Formula; Space group; Functional; Result
Ge2Si; P-3m1; SCAN; calculated bandgap energy 0.6 eV
BaSr3N4Cl2; No. 1; PET-OMAD-S (machine-learned potential); incompressibility 42 GPa
InSnSe3; No. 162; PBEsol+D3(BJ); heat of formation -0.3 eV/atom
Rb2BaSn2Te4; C2/m; MS1; heat of formation -0.9 eV/atom